First-principles data

HgRu2Y3 (space group P4/mmm) | r2SCAN meta-GGA | principal component of the electric field gradient at the mercury site -6.51 ×10²¹ V/m² | (Vxx − Vyy)/Vzz at the Hg site 0.00
Au2CuSr8 (space group C2/m) | r2SCAN meta-GGA | principal component of the electric field gradient at the gold site -10.3 ×10²¹ V/m² | (Vxx − Vyy)/Vzz at the Au site 0.25
AuAg2SiTe4 (space group I-42m) | r2SCAN+rVV10 | principal component of the electric field gradient at the gold site 8.05 ×10²¹ V/m² | (Vxx − Vyy)/Vzz at the Au site 0.00 | magnitude of e²qQ/h at the Au site 106 MHz | highest Au NQR frequency 53.2 MHz
ZnIrNiTi (space group I-4m2) | r2SCAN meta-GGA | principal component of the electric field gradient at the nickel site -0.13 ×10²¹ V/m²